First-principles data

We ran r2SCAN-L on ordered NbW₀.₅Mo₄.₅ (Immm) (remark: doubtful: it includes the strain energy of another functional's geometry) and found that its ΔH_mix relative to NbMo₃ (Immm) and WMo₃ (Immm) is -3.255 meV atom⁻¹.